First-principles data

The Mg_Si–P_Si pair in 4H-SiC (4H polytype, charge 0, spin 1/2, on the quasi-cubic site of Si and the quasi-cubic site of Si, about C1 symmetry, nucleus: Si with 4 C at 1.87 to 1.89 Å, 1.87 Å from the atom with the most spin) was studied in HSE06 (remark: the isotropic part lacks core polarization), where its isotropic ²⁹Si hyperfine parameter A_iso equals 27.9 MHz and its silicon-29 dipolar hyperfine coupling constant (A∥ − A_iso)/2 equals 0.52 MHz.